Calculated properties

tetragonal FeRh<sub>4</sub> [I4/mmm, #139], N<sub>i</sub><sup>0</sup> center, supercell of 25 atoms, under rhodium-rich conditions / LDA (remark: not the ground state; doubtful: it includes the strain energy of another functional's geometry) / E<sub>form</sub> -0.8 eV
hexagonal Ga<sub>5</sub>Ta<sub>6</sub> [P6<sub>3</sub>/mmc, #194], V<sub>Ta</sub><sup>0</sup> center (11-fold site), calculated in a cell of 44 atoms / r²SCAN / mean radial displacement of the defect's first coordination shell (positive outward) -0.124 Å / displacement d<sub>max</sub> of the most displaced host atom 0.489 Å
hexagonal AgLa<sub>2</sub>Si<sub>3</sub>(11-20) surface [P-6m2, #187], thickness t = 8.4 Å / r²SCAN / avg. NN distance r<sub>NN</sub> 2.648 Å / film thickness measured between the outermost atomic centers 6.490 Å / shortest interatomic contact 2.367 Å
monoclinic MoS<sub>3</sub>SeV [Pm, #6], two-dimensional (2D) nanosheet, 1L / LDA (remark: doubtful) / vacuum work function 6.1 eV
MgTe [P42/mnm], (100) surface, 3.9 Å film / r²SCAN / IP 5.9 eV
cubic AlFe<sub>2</sub>Mn [Fm-3m, #225] / PBEsol+DMFT (remark: not the ground state) / largest persistent d-electron local moment in the paramagnet 2.810 Bohr magnetons / largest instantaneous d-shell magnetic moment 3.152 Bohr magnetons
tetragonal La<sub>5</sub>RuSe<sub>4</sub>(100) surface [I4/m, #87], thickness t = 9.5 Å / HSE (remark: doubtful: it includes the strain energy of another functional's geometry) / E<sub>surf</sub> 0.8 J/m^2
rhombohedral BaNi<sub>4</sub>O<sub>8</sub> [R-3m, #166] / r²SCAN+rVV10 / maximum spin magnetic moment on a single atom 1.636 Bohr magnetons
tetragonal Co<sub>4</sub>RuSi<sub>5</sub>(110) surface [P4/mmm, #123], thickness t = 8.0 Å / HSE / computed band gap E<sub>g</sub> 0.0 eV
monoclinic Ag<sub>7</sub>Pd<sub>5</sub>(100) surface [C2/m, #12], thickness t = 19.3 Å / EAM (force field) / E<sub>surf</sub> 1.3 J/m^2
monoclinic C<sub>5</sub>Hf<sub>6</sub>O [C2/m, #12] / OFR2 / average DOS within approximately ±0.4 eV of the Fermi level 0.195 states/eV per atom
monoclinic ordered Cd<sub>0.2</sub>Zn<sub>0.8</sub>Se<sub>0.4</sub>Te<sub>0.6</sub> [Cm, #8] / HSE / mean atomic volume 28 A^3/atom
monoclinic Pt<sub>2</sub>Se<sub>10</sub>Sn<sub>2</sub>Ti [C2/m, #12] / r²SCAN+D3(BJ)-ATM (remark: doubtful: it includes the strain energy of another functional's geometry) / E<sub>form</sub> -0.6 eV/atom
monoclinic Al<sub>2</sub>As<sub>2</sub>Ga<sub>3</sub>N<sub>3</sub> [C2, #5] / AK13 / electron effective mass m* 0.18 m_0
orthorhombic AlLaLu<sub>2</sub>O<sub>6</sub> [Pmn2<sub>1</sub>, #31] / r²SCAN+D3(BJ) / hole effective mass (harmonic mean over directions) 1.413 m_0
trigonal ordered Sn<sub>0.25</sub>Ge<sub>0.625</sub>Si<sub>0.125</sub> [P3m1, #156], Sb<sub>Sn</sub> center (next to 4 Ge), doped with 12.5% antimony / optB88-vdW / computed HOMO-LUMO energy gap ΔE<sub>HL</sub> 0.000 eV
tetragonal Co<sub>2</sub>CuPt<sub>3</sub>(101) surface [P4/mmm, #123], thickness t = 7.8 Å / HSE / magnetic moment 0.9 Bohr magnetons per atom
tetragonal Al<sub>2</sub>MnPdPt<sub>2</sub>Ti<sub>2</sub> [P-4m2, #115], V<sub>Pt</sub><sup>0</sup> center (next to 4 Al, 4 Mn and 4 Ti), 32-atom host supercell, chemical potentials taken from the elemental phases / r²SCAN (remark: doubtful: it includes the strain energy of another functional's geometry) / E<sub>form</sub> 3.0 eV
monoclinic BiSb<sub>3</sub>Te<sub>6</sub>(010) surface [P2<sub>1</sub>/m, #11], thickness t = 4.3 Å / GGA-PBEsol / IP 5.0 eV
monoclinic PSbSnSr<sub>2</sub> [P2<sub>1</sub>/m, #11] / HISS / computed lowest direct band-gap energy E<sub>dir</sub> 1.465 eV
monoclinic IrO<sub>4</sub>Ta(100) surface [C2/m, #12], thickness t = 11.9 Å / sX-LDA / IP 8.0 eV
tetragonal AgCa<sub>2</sub>Y [P4mm, #99] / HSE / computed band gap E<sub>g</sub> 0.0 eV
hexagonal Cd<sub>3</sub>Gd(0001) surface [P6<sub>3</sub>/mmc, #194], thickness t = 7.4 Å / HSE (remark: doubtful) / average DOS within approximately ±0.2 eV of the Fermi level 0.472 states/eV per atom
orthorhombic AgS<sub>4</sub>ScZr [Imma, #74], O<sub>S</sub> center (next to 1 Ag, 2 Sc and 1 Zr), 1 of 16 replaced / PBEsol+SOC / computed widest DOS gap near the Fermi level E<sub>F</sub> 0.442 eV / computed HOMO-LUMO energy gap ΔE<sub>HL</sub> 0.442 eV
orthorhombic AgBaS<sub>2</sub>SeY [Cmcm, #63] / HSE / computed widest DOS gap near the Fermi level E<sub>F</sub> 2.336 eV / computed HOMO-LUMO energy gap ΔE<sub>HL</sub> 2.336 eV
orthorhombic NbPt<sub>2</sub>ScSn<sub>2</sub>(100) surface [Pmn2<sub>1</sub>, #31], thickness t = 6.6 Å / PET-OMat-S+D3(BJ) (machine-learned potential) / E<sub>surf</sub> 2.0 J/m^2
rhombohedral Bi<sub>2</sub>SbTe(11-20) surface [R-3m, #166], thickness t = 6.9 Å / r²SCAN / average DOS within approximately ±0.2 eV of the Fermi level 0.509 states/eV per atom
triclinic Cu<sub>5</sub>Rh<sub>2</sub> [P-1, #2], Pt<sub>Cu</sub> center (next to 8 Cu and 4 Rh), 1 of 20 replaced / HSE / average DOS within approximately ±0.4 eV of the Fermi level 0.527 states/eV per atom
tetragonal Ba<sub>2</sub>FeO<sub>6</sub>Ta [P4/mmm, #123], Fe<sub>Ba</sub><sup>0</sup> center, calculated in a cell of 30 atoms / AM05 (remark: not the ground state) / average DOS within approximately ±0.4 eV of the Fermi level 0.315 states/eV per atom / spin polarisation near the Fermi level -58.66 % / net μ<sub>spin</sub> per cell 16.88 Bohr magnetons / maximum spin magnetic moment on a single atom 3.667 Bohr magnetons
hexagonal AgPdZr [P6<sub>3</sub>/mmc, #194] / HSE / average DOS within approximately ±0.2 eV of the Fermi level 0.584 states/eV per atom
orthorhombic SiTi(100) surface [Cmmm, #65], thickness t = 5.4 Å / rVV10 / average DOS within approximately ±0.2 eV of the Fermi level 0.984 states/eV per atom
rhombohedral Al<sub>3</sub>In<sub>4</sub>P<sub>7</sub> [R3m, #160], Al<sub>i</sub><sup>0</sup> center, 42-atom host supercell, chemical potentials taken from the elemental phases / r²SCAN / E<sub>form</sub> 3.5 eV